Simulation summary

With transition-state theory on r2SCAN+rVV10, we obtain for tricarbonyl(cycloheptatriene)molybdenum adsorbed on a full inhibitor layer of butylphosphonic acid (bound by BuPO3H2 + OH* → PC4H10O3* + H2O; 5.4 per nm²), less one molecule per cell, on amorphous Al2O3 with 7.2 OH/nm² (at a gas pressure of 10 Pa, in a 1.11 nm² simulation cell) (remark: not checked against measurements; one patch of a glass that a learned potential made; the reference layer relaxed to a lower form; the slab has a lower form; with estimated vibrations) a log10 of the equilibrium fractional coverage by the intact molecule, ignoring reactions (250 °C) of -7.6.
With GGA-PBEsol, we obtain for the band of the bend of OH bonded to two Ga (the 6th highest in wavenumber of 6 such; 2 modes per cell) on hydroxylated β-Ga2O3(010) (5.8 terminal OH/nm², 5.8 bridging OH/nm²) (simulation cell of 1.4 nm²) (remark: not checked against measurements) an infrared intensity (per cell, field normal to the surface) of 12 km/mol.
Calculations on Zr substituting for Al at the (110) antiphase boundary in nickel monoaluminide (NiAl) [Pm-3m, no. 221] (1/2[1-11] translation, with the structure then moved off ideal parallel to the fault plane) with PBEsol on r2SCAN geometries (remark: not checked against measurements) yield a segregation energy (on the site nearest the fault plane, negative if bound) of -0.251 eV.
With r2SCAN ΔSCF on r2SCAN+rVV10 geometries, we obtain for a C atom (bonded to 3 H and N; one of 6 alike) of intact adsorbed HfCp(NMe2)3 on amorphous HfO2 with 6.7 OH per nm² (coverage 0.84 per nm²) (remark: not checked against measurements; one small patch, and a learned potential made the glass; at best metastable, as a reacted form is lower; a bond of the surface opens) a core-level C 1s binding-energy shift (relative to C bonded to 3 H and N in gaseous HfCp(NMe2)3) of -0.73 eV, an initial-state part of the C 1s shift (relative to C bonded to 3 H and N in gaseous HfCp(NMe2)3) of 0.06 eV and a final-state (screening) part of the C 1s shift (relative to C bonded to 3 H and N in gaseous HfCp(NMe2)3) of -0.79 eV.
With r2SCAN+rVV10, we obtain for a surface Zn atom (bonded to 3 O; 1.9 Å below the surface's top heavy atom; one of 2 alike) of clean surface of InGaZnO4 in the amorphous phase (remark: one small patch, and a learned potential made the glass) a shortest bond length Zn-O of 1.87 Å and a longest bond length Zn-O of 1.94 Å.
Calculations on adsorbed W(CO)6 on the NH-terminated TiN(111) surface, with NH groups occupying all of the next N positions (adsorbed without dissociation, 1.08/nm²) with r2SCAN+rVV10 (remark: an idealized termination) yield a net Bader charge on the adsorbate of -0.16 e and a work function change on adsorption of 0.61 eV.
Calculations on Si3Ge (P-4m2) with As on 2.08% of the Si sites (7.5×10²⁰ cm⁻³) (ordered alloy, periodic array of neutral dopants, site beside 2 Si and 2 Ge, at the undoped r2SCAN lattice, site symmetry mm2) with r²SCAN (remark: not checked against measurements; another form is close in energy, and other methods may prefer it; rough, as the carriers share unlike valleys) yield a mean linear lattice strain if the cell were freed of 0.019 %, a lattice strain along c if the cell were freed of 0.093 %, a lattice strain perpendicular to c if the cell were freed of -0.018 %, a linear lattice strain per dopant density of 0.25 Å³ and a computed change in the band gap from the dopants' lattice strain alone of -0.004 eV.
With r2SCAN on r2SCAN+rVV10 geometries, we obtain for an O atom (bonded to H and C, and to Si of the surface) of intact adsorbed EtOH on dehydrated amorphous SiO2 surface exposing strained silicon atoms and bearing 1.4 free OH groups per square nanometer (surface concentration Γ = 0.69 nm⁻²) (remark: one small patch, and a learned potential made the glass; the surface is metastable, as it has a lower form) a Bader charge of O (ground state) of -1.30 e, a Bader charge of O (with the core hole, counting its charge) of -0.84 e and an adsorbate's gain of Bader electrons with the core hole (which overstates the charge transfer) of 0.15.
Calculations on non-crystalline RuSi (from a melt-quench simulation) with r2SCAN on PBEsol geometries (remark: a learned potential made the glass) yield a density of states at the Fermi level of 0.40 states/(eV atom) and an energy above the Pm-3m crystal of 0.248 eV/atom.
With GGA-PBEsol, we obtain for titanium monoboride (TiB) [Pnma, no. 62] (r2SCAN-relaxed structure, b < c < a) a ballistic conductance per area (across the (111) plane) of 0.854 ×10¹⁵ S/m².
With HSE06+D3(BJ)//r2SCAN+rVV10, we obtain for a 6-atom Mn cluster on bare AlN(10-10) (lowest form found, unreacted with the surface) (remark: the same calculation in r2SCAN+rVV10 missed its lab check; a larger cell may hold a lower, longer shape; the program warned about an electronic state) a binding energy per atom against isolated adatoms (positive if bound) of 0.36 eV, a binding energy per atom against free atoms (positive if bound) of 2.44 eV and an energy to split into adsorbed clusters of 4 and 2 atoms of 0.73 eV.
Calculations on gaseous SrF (name: strontium monofluoride) with ωB97M-V//ωB97X-D3(BJ) yield a Sr 5s share of the orbital emptied by vertical ionization of 87 %, a share of the orbital emptied by vertical ionization that lies outside the free atoms' occupied shells of 12 % and a root-mean-square radius of the orbital emptied by vertical ionization of 2.4 Å.